Relaxed structures from a DFT study of the gas-phase oxidative addition Ir(EtCp)(CO) + CH3OH → IrH(CH3O)(EtCp)(CO)

They can include metastable forms and fragments. Learned potentials proposed many of the starting structures.

A free molecule (9 C, 13 H, 1 Ir and 2 O atoms, singlet), relaxed in ωB97X-D3(BJ):
25
pbc="F F F"
Ir -0.37 -0.001 -1.136
C 0.068 -0.364 2.759
H -0.105 -1.419 3.029
H 0.28 0.185 3.688
H -0.855 0.048 2.323
C 1.223 -0.211 1.775
H 1.381 0.858 1.561
H 2.162 -0.6 2.206
C 1.002 -0.898 0.458
C 0.007 -1.864 0.152
H -0.705 -2.296 0.852
C 0.097 -2.16 -1.26
H -0.52 -2.877 -1.801
C 1.174 -1.406 -1.811
H 1.523 -1.443 -2.842
C 1.722 -0.597 -0.752
H 2.565 0.087 -0.83
C -1.041 2.81 -0.49
H -1.089 3.564 0.317
H -0.391 3.212 -1.294
H -2.064 2.715 -0.915
O -0.565 1.614 0.051
C -2.146 0.023 -1.685
O -3.233 -0.009 -2.048
H -0.119 1.031 -2.307
